We ran hybrid DFT (HSE06) on the (11-20) surface plane of trigonal WAlN2 (tungsten aluminum nitride) [P3m1, no. 156] (6.0 Å thick film) and found that its ionization potential is 4.03 eV.
We ran DFT (r2SCAN) on a (100) film of SrInAlTe4 (about 12 Å thick (on the ordered crystal's own axes), with S for the outermost Te) and found that its ionization potential is 5.77 eV.
We ran r2SCAN+D3(BJ) on a sheet of Bi3Sb3S4Te5 [P1] (1 layer) (remark: doubtful) and found that its ionization potential is 5.33 eV.
When the (0 1 0) orthorhombic-I HfO2 surface [Pbca, no. 61] (5.0 Å thick film) is calculated with hybrid DFT (HSE06), the ionization potential is 8.22 eV.